Calculated properties

According to WC, a (110) slab of Ti3RhPt2 (space group P4/mmm) (8.0 Å thin film) has an average DOS within approximately ±0.2 eV of the Fermi level of 1.290 states/eV per atom.